First-principles data

Q: What does VASP (HSE06 single points, Freysoldt) give for threefold vacancy beside Sc in polar HfO2 at Δμ(O) = −2.6 eV (remark: Fermi level 2 eV below the conduction edge)?
A: The energy of formation is 2.79 eV.